DFT results

Mo1 S4 W1, 2D slab, uniaxial strain of +6% in the sheet plane, transverse to the shortest primitive vector, no Poisson relaxation by Stillinger-Weber (force field) (remark: without LO-TO splitting) -> ω<sub>max</sub>(Γ) 496 cm⁻¹